Task: estimate the r2SCAN result for ZrSe in #194.
Answer: volume 20.0 Å3/atom